Calculated properties

1. Ba2LaGaS5 (space group Cmc21): HSE06 calculated minimum direct energy gap 2.44 eV, calculated band gap with SOC 2.42 eV
2. C12H12N2O2 (space group P21/c): HSE06 calculated minimum direct energy gap 4.79 eV, calculated band gap with SOC 4.72 eV
3. Co3Ni2Ir3 (space group C2/m): r2SCAN C44 132 GPa, C55 78.8 GPa, C66 112 GPa, C15 20.6 GPa, C25 -41.4 GPa, C35 39.4 GPa
4. Ba3Rh2ZrO9 (space group P63/mmc): r2SCAN O 2p orbital occupancy per atom 5.0, DOS-weighted average of E − E_F over occupied O 2p states -3.25 eV
5. VMnAs2 (space group Pnnm): r2SCAN formation enthalpy -0.54 eV atom⁻¹
6. CrRhSbO6 (space group P42nm): r2SCAN+U shortest Cr–O bond length 1.96 Å, shortest Rh–O bond length 1.97 Å, shortest Sb–O bond length 1.98 Å
7. scandium(III) telluride (space group P-31c): r2SCAN+rVV10 Sc 3d orbital occupancy per atom 1.7, occupied Sc 3d band centre relative to the VBM -2.52 eV, Te 5s orbital occupancy per atom 1.8, occupied Te 5s band centre relative to the VBM -10.99 eV, Te 5p orbital occupancy per atom 4.6, occupied Te 5p band centre relative to the VBM -2.58 eV
8. NbVRh2 (space group P4/mmm): r2SCAN V_zz(Nb) -3.04 ×10²¹ V/m², electric field gradient asymmetry η at the niobium nucleus 0.08, abs(C_Q) for Nb 23.5 MHz, highest Nb NQR frequency 3.92 MHz, V_zz(V) 1.78 ×10²¹ V/m², electric field gradient asymmetry η at the vanadium nucleus 0.23
9. Ti7Cl16 (space group P21/c): r2SCAN+U average QTAIM atomic volume of Ti 11.1 Å^3, average QTAIM atomic volume of Cl 29.7 Å^3
10. Sc6GeTe3S2 (space group C2/m): r2SCAN R(450 nm) 31 %, R(550 nm) 35 %, R(633 nm) 39 %, R(650 nm) 40 %
11. Co2IO6 (space group P2/m): r2SCAN+U valence-band separation E_v1 − E_v2 within the VBM spin channel 0.04 eV
12. Li4Y3USe8 (space group R-3m): r2SCAN net magnetization 0.00 Bohr magnetons per atom